Simulation summary

When the decomposition of surface-bound CH₂CCHC to surface-bound CHCCHC and hydrogen adatom on Rh(100) is calculated with harmonic transition-state theory on RPBE//rev-vdW-DF2, the log₁₀ of the forward rate constant k_f (s⁻¹) at 200 °C is 10.9, the log₁₀ of the forward rate constant k_f (s⁻¹) at 300 °C is 11.2, the log₁₀ of the forward rate constant k_f (s⁻¹) at 400 °C is 11.5 and the log10(k_rev/s⁻¹) at 300 °C, per site at unit coverages is 7.2.